DFT results

monoclinic hafnium dioxide (space group P2_1/c), nitrogen–copper complex (N_O–Cu_i), charge +1, spin 1/2, on the O site with 3 Hf at a mean 2.08 Å, about C1 symmetry, nucleus: O with 1 Cu at 1.95 Å and 3 Hf at 2.15 to 2.19 Å, 1.95 Å from the atom with the most spin, mean of 2 alike by HSE → isotropic ¹⁷O hyperfine constant A_iso -48.7 MHz, anisotropic ¹⁷O hyperfine coupling constant b (A∥ = a + 2b) -17.6 MHz, ¹⁷O NQCC -3.02 MHz, EFG asymmetry parameter η 0.86, net unpaired spin inside the atomic Voronoi polyhedron 0.098 electrons, s-orbital spin population in the atom's PAW sphere 0.006 electrons
α-Al2O3 (space group R-3c), Ga on Al's site next to Ga on Al's site, charge -1, spin 1/2, about C1 symmetry, nucleus: O with 2 Al at 1.79 to 1.86 Å and 2 Ga at 1.99 to 2.00 Å, 2.0 Å from the atom with the most spin by HSE (remark: this charge is never the stable one) → isotropic ¹⁷O hyperfine constant A_iso -186 MHz, anisotropic ¹⁷O hyperfine coupling constant b (A∥ = a + 2b) -15.9 MHz, net unpaired spin inside the atomic Voronoi polyhedron 0.108 electrons, s-orbital spin population in the atom's PAW sphere 0.020 electrons, N_p↑ − N_p↓ in the atom's PAW sphere 0.073 electrons